Within PBE, InYSc2O6 [#146] (remark: doubtful: it includes the strain energy of another functional's geometry) is found to have a ΔE_mix vs. R32 ScInO3 and R32 ScYO3 of -1.973 meV atom⁻¹.